With harmonic transition-state theory on r2SCAN+rVV10//rev-vdW-DF2, we obtain for the surface step CHCHCCCH2CHC* + O* → CCHCH2CCCHC* + OH* on the (111) face of iridium (remark: the same calculation in rev-vdW-DF2 missed its lab check on barriers; a much lower path may exist) a common logarithm of the rate constant of the forward reaction in s⁻¹ per site, at 200 °C and unit coverages of -5.5, a common logarithm of the rate constant of the forward reaction in s⁻¹ per site, at 300 °C and unit coverages of -2.2, a common logarithm of the rate constant of the forward reaction in s⁻¹ per site, at 400 °C and unit coverages of 0.2 and a log10 kb (s⁻¹ per site, unit coverages) at 300 °C of 1.6.

Calculations on the reaction HfCp2Cl2 → Hf(C5H5)2Cl* + Cl* (HfCp2Cl2 = dichlorobis(cyclopentadienyl)hafnium) on Cu2O(100) with 5.6 bridging OH per nm² (a model of copper's native oxide) (1.43 nm² cell) with optB88-vdW//r2SCAN+rVV10 (remark: r2SCAN+rVV10 missed its lab check on barriers) yield a barrier height measured from the adsorbed state of 0.33 eV and an ETS − E(separated reactants) of -0.86 eV.

With HSE06 at r2SCAN's lattice, we obtain for a S dopant on an O site paired with the H interstitial (S_O–H_i) in alpha-quartz SiO2 (charge -1, C1 symmetry, local vibrational mode: the only one, mainly a stretch of Si-H) a harmonic vibrational wavenumber of 2235 cm⁻¹.

Calculations on Sn-doped BaTiO3 perovskite (2 Sn replacing Ti per 8 f.u.) (one quasi-random cell, stress-free, space group Cm, pseudocubic axes a ≤ b ≤ c, single domain at 0 K and fixed strain) with PBEsol (remark: the same calculation in r2SCAN+rVV10 missed its lab check; the cell is polar, so this may be a frozen ferroelectric's response) yield a dielectric constant along b between fields of ±1 MV/cm of 49.7, a b-axis induced polarization at E = 1 MV/cm (stiffer bias polarity) of 3.36 μC/cm2, a stored energy density U under an electric field of 1 MV/cm in the less polarizable sense along b of 1.62 J/cm³, a b-axis polarization induced by a 1 MV/cm field of the softer polarity of 5.26 μC/cm2 and a b-axis energy storage density (ESD) at 1 MV/cm in the softer sense of 3.03 J/cm³.

Calculations on a pair of neutral Ti and Sn atoms in vacuum (collision: head-on, energy: CM frame, electronic state: lowest found) with scalar-relativistic r2SCAN (remark: not checked against measurements; r2SCAN's free Ti atom has a configuration that isn't the lowest in CCSD(T)) yield a r_min at 1 eV of 2.019 Å, a r_min at 3 eV of 1.892 Å, a r_min at 10 eV of 1.663 Å, a r_min at 30 eV of 1.411 Å and a r_min at 100 eV of 1.117 Å.

With TASK on r2SCAN+rVV10 geometries, we obtain for the Al(111)/wz-Al0.67Sc0.33N(0001)/Al(111) heterostructure under short-circuit conditions (8 cation planes thick, ordered alloy with zigzag chains of the rarer cation, fcc Al strained to fit the film, abrupt single-domain model, with 1/3 H added for each outermost cation at its top interface, polarized away from the top interface) (remark: the same calculation in HSE06 missed its lab check; an electrode reconstructed) an n-type SBH (polarization away from the interface) of 1.31 eV, an electron injection barrier at the electrode to which the polarization points of 1.56 eV, a Φp (P pointing away from the interface) of 2.69 eV and a hole barrier height for polarization directed toward the interface of 2.44 eV.

With B3LYP-D4/C-PCM with no outer waters, we obtain for aqueous [ScF(H2O)5]²⁺ (octahedral, singlet) a length of the O–H bond to the most positive H atom of 0.971 Å, a ZPVE of 318.2 kJ/mol and a coordination number of scandium of 6.

Calculations on an intermediate minimum on the potential energy surface for the gas-phase ligand exchange MoF6 + AlH(CH3)2 → MoHF5 + Al(CH3)2F (spin singlet, original and newly formed bonds coexisting) with ωB97X-D3(BJ) yield an Al–F distance (bond formed in the reaction) of 1.76 Å and a MBO(Al–F) for the bond formed during the reaction of 0.67.

Calculations on an O atom (neighbours Ga at 1.86 Å (which has 4 O), Zn at 1.99 Å (4 O), In at 2.13 Å (5 O); 1.7 Å from the defect) at an O vacancy (charge +2; the missing O was bonded to 1 In, 1 Ga and 1 Zn; nearest metals Zn at 2.0 Å, In at 2.3 Å, Ga at 2.9 Å, Zn at 3.2 Å and Ga at 3.3 Å) in amorphous InGaZnO4 of low density (4.75 g/cm³) (1 eV broadening, energy scale calibrated to ZnO's measured peak) with LAK with a full core hole on r2SCAN geometries (remark: such values missed their lab check; a learned potential made the glass) yield an O K-edge onset energy (σ = 0.25 Mb) of 531.64 eV, a spectral centroid Ec of the oxygen K-edge absorption in the range 528 to 548 eV of 538.44 eV, an O K-edge XAS peak position (1st of 3 peaks) of 533.4 eV, an absorption peak position E_peak at the O K edge (peak 2 of 3) of 542.3 eV and a photon energy at the 3rd of 3 O K-edge absorption maxima of 546.2 eV.

With transition-state theory on optB88-vdW//r2SCAN+rVV10, we obtain for the reaction Ru(chd)(CO)3 → Ru(chd)(CO)2* + CO (Ru(chd)(CO)3 = tricarbonyl(1,3-cyclohexadiene)ruthenium) on NH2/NH3-terminated AlN(0001), with NH2 on 3/4 and NH3 on 1/4 of the topmost Al atoms (1.00 nm² supercell, gas pressure 10 Pa) (remark: r2SCAN+rVV10 missed its lab check on sticking probabilities; the polar slab has an unscreened field) an Arrhenius activation energy of the reaction from the adsorbed state at 250 °C of 1.96 eV, a log10(k/s⁻¹) from the adsorbed state at 250 °C of -5.3, a log10 of the backward rate constant (s⁻¹) at 250 °C of 11.8 and a log10 of the probability of reaction per gas-surface collision at 250 °C of -17.3.

Calculations on t-HfO2:Mg (P42/nmc) with 9.38% Mg on the cation sublattice and 4.69% charge-compensating V_O on the O sublattice (0 GPa, Hf29Mg3O61 quasirandom supercell, single configuration) with r2SCAN+rVV10 (remark: the tetragonal cell is distorted, and is tetragonal only on average; nearer to cubic than to tetragonal) yield a mass density of 9.903 g/cc and an effective polar phonon wavenumber of 268 cm⁻¹.

Calculations on Tc at the Ga position in β-Ga₂O₃ (gallium site having 4 oxygen neighbours, mean distance 1.84 Å, excess of spin-up over spin-down worth 1 μB at charge +3 and 2 μB at charge +2, charge +2 relaxed to a metastable form) with r²SCAN (remark: such barriers missed their lab check, and real ones can be far lower) yield a classical electron-capture energy barrier from the crossing of the configuration-coordinate curves, initial charge +3 of 0.61 eV and a Marcus barrier for conduction-band electron capture by the +3 charge state of 0.76 eV.

With HSE06-D3//r2SCAN+rVV10, we obtain for Ti(NMe2)4 adsorbed on Si0.5Ge0.5(100)-(2×1), with one Cl on each dimer atom (coverage 0.82 per nm², reacted: split into TiC6H18N3Cl (with Cl from the surface, unbound) and C2H6N (on Si), 1 Ti-N bond opened) (remark: not checked against measurements; one random arrangement of the alloy; other products may be lower) a ΔE_ads, reactive, from the gas phase (exothermic < 0) of -1.61 eV.

Calculations on a C atom (in C11H13Hf; bonded to H, 2 C and Hf; one of 10 alike) of reacted HfCp2Me2 (split into C11H13ClHf (with Cl from the slab, with no bond to the surface) and CH3 (on Si)) on Cl-covered Si(100)-p(2×1) with all dimers doubly occupied (one Cl per dimer Si) (coverage 0.85 × 10¹⁴ cm⁻²) with r2SCAN ΔSCF on r2SCAN+rVV10 geometries (remark: not checked against measurements; other products may be lower) yield a core-level C 1s binding-energy shift (relative to C bonded to H, 2 C and Hf in gaseous HfCp2Me2) of -0.45 eV, an initial-state part of the C 1s shift (relative to C bonded to H, 2 C and Hf in gaseous HfCp2Me2) of 0.45 eV and a final-state (screening) part of the C 1s shift (relative to C bonded to H, 2 C and Hf in gaseous HfCp2Me2) of -0.90 eV.

Calculations on an isolated pair of neutral Li and Cl atoms (lowest electronic state found, head-on collision, by centre-of-mass energy) with scalar-relativistic ωB97M-V (remark: not checked against measurements) yield a r_min at 1000 eV of 0.2298 Å and a r_min at 3000 eV of 0.120 Å.

Calculations on a surface Ni atom (bonded to 5 Si, and to Hf of the adsorbate; 0.2 Å below the adsorbate-free surface's top heavy atom) beside intact adsorbed HfCl4 on NiSi(010) (clean surface, Pnma indexing, b = shortest axis) (coverage 0.89 × 10¹⁴ cm⁻²) with RPBE ΔSCF on r2SCAN+rVV10 geometries (remark: its lab check passed, but had no case like this; the thin slab distorts; the surface is metastable, as it has a lower form) yield a Ni 2p3/2 binding energy shift relative to the substrate peak of 0.11 eV.

Calculations on an adatom of O on free-standing monolayer GeSe (puckered) with HSE06 yield a favored charge state with the Fermi energy at the gap centre of 0.00 e, a most positive stable charge state of 0.00 e and a lowest thermodynamically stable charge state of -2 e.

Calculations on gaseous PtMe⁻ (anion of: methylplatinum) with ωB97M-V//ωB97X-D3(BJ) yield a spin multiplicity of the ground state of 1.

Calculations on the surface reaction BHCl2_ads → BCl2_ads + H_ads on single-crystal Ru(0001) with harmonic transition-state theory on optB88-vdW//rev-vdW-DF2 (remark: the same calculation in rev-vdW-DF2 missed its lab check on barriers) yield a base-10 logarithm of the forward reaction rate constant in s⁻¹ at 200 °C of 12.2, a base-10 logarithm of the forward reaction rate constant in s⁻¹ at 300 °C of 12.4, a base-10 logarithm of the forward reaction rate constant in s⁻¹ at 400 °C of 12.6, a log10 kb (s⁻¹ per site, unit coverages) at 300 °C of 12.2 and a log10 of the reactive sticking coefficient at 300 °C of 0.0.

Calculations on an O vacancy with 2 F added, near the interface between amorphous SiO2 and the amorphous InGaZnO4 beneath it (model 2) (a-InGaZnO4 side of interface 2, d = 0.5 Å) with HISS (remark: one site in one model; the defect moves or rebonds away from this site; a lower structure may be missing; not checked against measurements) yield a binding energy of 2 F relative to free atoms (positive = bound), with the Fermi level at the valence band maximum of amorphous InGaZnO4 of 2.98 eV, a total binding energy with respect to 2 isolated F atoms (positive = stable), Fermi level at the middle of the a-InGaZnO4 band gap of 6.54 eV and an Eb relative to 2 free F atoms (positive if bound), EF at the CBM of a-InGaZnO4 of 10.09 eV.

With HSE06 on r2SCAN geometries, we obtain for an O atom (bonded to 3 In and 1 Zn; 3.53 Å from the defect) at an O vacancy (charge +2; the missing O was bonded to 3 In and 1 Zn; nearest metals Zn at 2.1 Å, In at 2.5 Å, In at 2.8 Å, In at 2.9 Å and Zn at 3.2 Å) in a-InGaZnO (In:Ga:Zn = 5:1:3) (remark: such values missed their lab check; a learned potential made the glass; includes a lasting rearrangement of the glass) a ¹⁷O quadrupolar coupling constant C_Q of -3.37 MHz.

With r²SCAN, we obtain for O on N's site in a stack of amorphous HfO2 between TiN(111) electrodes with 5.2 more O per nm² (1.1 Å inside the electrode from interface 1, at a site bonded to 6 Ti, 8.6×10¹³ per cm²) (remark: one site in one model; the oxide holds a little charge at the Fermi level; only its sign was checked against measurements) a ΔΦe, positive for increasing effective work function of 0.01 eV.

With optB86b-vdW, we obtain for an antiparallel bilayer of WS2 in AbA BaB stacking (stacking sequence read from the bottom up, capital letters denote anions) (remark: not checked against measurements) an interlayer shear mode frequency in the rigid-layer approximation of 17.5 cm⁻¹ and a layer-breathing phonon frequency with the layers treated as rigid of 30.5 cm⁻¹.

Calculations on a Mg dopant on a Hf site paired with a N dopant on an O site (Mg_Hf–N_O) in monoclinic HfO2 (charge +2, spin 1/2, on the O site with 3 Hf at a mean 2.08 Å, about C1 symmetry, nucleus: Hf with 7 O at 2.03 to 2.44 Å, 3.51 Å from the atom with the most spin) with r2SCAN on HSE06 geometries yield a Voronoi atomic spin population ρ of 0.004 electrons.

Calculations on H atom elimination from PtH2 upon gas-phase electron capture to leave the PtH⁻ anion with r2SCAN-D4//ωB97X-D3(BJ) (remark: not checked against measurements) yield a thermochemical threshold at 0 K of 1.70 eV.

Calculations on one triplet O2 molecule in amorphous SiO2 containing one OH for every six silicon atoms (simulated as Si36O75H6) (at the bottleneck of one simulation cell, in a ring of 7 Si and 7 O, centered 2.12 Å from the nearest atom of the unperturbed glass, shortest contact O–H 2.20 Å) with r2SCAN on r2SCAN+rVV10 geometries (remark: not checked against measurements; the glass is a bond-switching model; the search can miss sites where the gas takes an electron or reacts) yield an Ea for permeation (highest transition state on the easiest route through the glass vs. the free gas) of 1.23 eV and an activation energy for diffusion, from the most stable site to the top of the easiest path through the glass of 1.29 eV.

With HSE06 at r2SCAN's lattice, we obtain for a missing Zr atom paired with the H interstitial (V_Zr–H_i) in ZrHfO4 (space group Pc, No. 7) (orthorhombic (polar), alternately stacked (001) planes of Hf and Zr, defect charge -3, C1 point symmetry) a H-O bond distance at the defect site of 0.963 Å and a H···O distance from the defect H atom to the nearest acceptor it points toward of 2.319 Å.

Calculations on the gas-phase dissociative electron attachment e⁻ + ZnMe(NCO) → Zn(NCO) + CH3⁻ with PBE0-D3(BJ)//ωB97X-D3(BJ) (remark: not checked against measurements) yield a thermochemical threshold at 0 K of 3.31 eV.

With rev-vdW-DF2, we obtain for MoF5 adsorbed on Si-terminated tetragonal MoSi2(112) (remark: this method missed its lab check on binding energies) an adsorption Gibbs free energy ΔG_ads(T, p) at T = 200 °C and p = 10 Pa, harmonic approximation of -1.32 eV, an adsorption Gibbs free energy ΔG_ads(T, p) at T = 300 °C and p = 10 Pa, harmonic approximation of -1.03 eV and an adsorption Gibbs free energy ΔG_ads(T, p) at T = 400 °C and p = 10 Pa, harmonic approximation of -0.74 eV.

With r2SCAN+rVV10 on rescaled rev-vdW-DF2 geometries, we obtain for Al/Rh-terminated RhAl(110) with one Rh atom 0.2 Å below the surface replaced by S (S displaced from the lattice site after relaxation) (remark: the same calculation in rev-vdW-DF2 missed its lab check on pure metals; metastable, as the impurity lies lower away from the site) a substitution energy ΔE_sub (S reservoir: H2S gas minus H2, Rh reservoir: solid Rh) of 0.35 eV and an energy of segregation from the corresponding site 4.3 Å deep to this site (negative if favorable) of -3.83 eV.

Calculations on a F dopant on an O site paired with a missing Hf atom (F_O–V_Hf) in HfSiO4 (space group I41/amd, No. 141) (charge-state-specific ground-state geometry) with HSE06 (remark: not checked against measurements) yield a ΔE^f (q = -3, EF = Ev, hydrostatic, ΔV/V0 = -1.5%) of 200 meV, a ΔE^f (q = -3, EF = Ev, hydrostatic, ΔV/V0 = +1.5%) of -245 meV, an E_form(ε_biax = -2%) − E_form(ε_biax = 0), (001) plane, q = -3, EF = EV of 110 meV, an E_form(ε_biax = +2%) − E_form(ε_biax = 0), (001) plane, q = -3, EF = EV of -384 meV, a change in defect formation energy at -1% strain under uniaxial stress along [100] for charge state -3, most favorable orientation, Fermi level at the VBM of 32 meV and a change in defect formation energy at +1% strain under uniaxial stress along [100] for charge state -3, most favorable orientation, Fermi level at the VBM of -88 meV.

With DLPNO-CCSD(T)/CBS//B3LYP-D4 plus ωB97M-V/SMD solvation, we obtain for the aqueous reaction with reactants H2O2 and Si(OH)2(SiH3)2 and products Si(OH)2(OOH)(SiH3) and SiH4 (non-ionized species at 1 mol·L⁻¹ in pure water, solvent not modeled explicitly) (remark: checked against only a few measurements) a reaction free energy at 25 °C of -101.2 kJ/mol.